First-principles data

Calculations on trigonal ordered Ga₀.₅Al₀.₅N (P3m1, #156) with GGA-PBEsol yield an orientationally averaged effective hole mass (harmonic average) of 0.621 m0.